Simulation summary

TM run on Ni7SiAl8 (space group I4/mmm), closely spaced dopants finished: average DOS within approximately ±0.4 eV of the Fermi level = 0.331 states/eV per atom
optB88-vdW run on TiNi2ZnAl4 (space group C2/m), Mn substituting for Ti, 1 in 4 finished: average DOS within approximately ±0.4 eV of the Fermi level = 0.406 states/eV per atom, near-EF spin polarization = 7.20 %, net spin magnetic moment per cell = 1.154 μ_B, largest local spin magnetic moment μ_spin = 1.920 μ_B
PBEsol run on V2Ir3Zn (space group P4/mmm) finished: average DOS within approximately ±0.4 eV of the Fermi level = 0.840 states/eV per atom
r²SCAN run on RhPt2Ga2 (space group P-3m1), neutral gallium-on-platinum antisite (Ga(Pt)), calculated in a cell of 45 atoms finished: average DOS within approximately ±0.4 eV of the Fermi level = 0.238 states/eV per atom
LDA run on CaZr3N4 (space group P63/mmc), Hf substituting for Zr (site 2 of 2), 1 in 18 finished: average DOS within approximately ±0.4 eV of the Fermi level = 0.250 states/eV per atom
BEEF-vdW run on Fe2Ni7 (space group P-31m), palladium-for-nickel substitution (Pd(Ni)) (next to 6 Fe and 6 Ni), sublattice concentration 1/21 finished: average DOS within approximately ±0.4 eV of the Fermi level = 1.086 states/eV per atom, near-EF spin polarization = -64.23 %, net spin magnetic moment per cell = 29.04 μ_B, largest local spin magnetic moment μ_spin = 2.700 μ_B
r2SCAN-L run on ordered ZrIn0.5Ga0.5 (space group P4/mmm) finished: average DOS within approximately ±0.4 eV of the Fermi level = 0.590 states/eV per atom
PBEsol run on FeSi-type PdAl, cadmium-for-palladium substitution (Cd(Pd)), sublattice concentration 1/32 finished: average DOS within approximately ±0.4 eV of the Fermi level = 0.200 states/eV per atom
LDA run on Rb2LaOsO6 (space group Fm-3m) finished: average DOS within approximately ±0.4 eV of the Fermi level = 0.441 states/eV per atom
r²SCAN run on YZrAs (space group P4/nmm) finished: average DOS within approximately ±0.4 eV of the Fermi level = 0.725 states/eV per atom
PBEsol run on HfNiSi2 (space group P4/nmm), cobalt-for-nickel substitution (Co(Ni)), sublattice concentration 1/8 finished: average DOS within approximately ±0.4 eV of the Fermi level = 0.586 states/eV per atom, near-EF spin polarization = 0.45 %, net spin magnetic moment per cell = 0.718 μ_B, largest local spin magnetic moment μ_spin = 0.309 μ_B
HSE06 run on RuCu3Zn4 (space group P4/mmm), neutral Ru vacancy, 32-atom cell finished: average DOS within approximately ±0.4 eV of the Fermi level = 0.279 states/eV per atom
r²SCAN run on Ir2B3 (space group P63/mmc), neutral oxygen at an interstitial site (O(i)), calculated in a cell of 70 atoms (remark: doubtful: the cells may differ in a second way, such as a distortion that only some of them made, so their differences needn't come from the stated change) finished: average DOS within approximately ±0.4 eV of the Fermi level = 0.190 states/eV per atom
HSE12 run on Mg4Bi3 (space group I-43d), neutral magnesium-on-bismuth antisite (Mg(Bi)), calculated in a cell of 28 atoms finished: average DOS within approximately ±0.4 eV of the Fermi level = 0.262 states/eV per atom
mBEEF run on Zr2AuAl2 (space group C2/m), palladium-for-gold substitution (Pd(Au)), Pd doping level: 8.33% finished: average DOS within approximately ±0.4 eV of the Fermi level = 0.613 states/eV per atom
LDA run on Ti5ZnSb2 (space group I4/mcm) finished: average DOS within approximately ±0.4 eV of the Fermi level = 1.068 states/eV per atom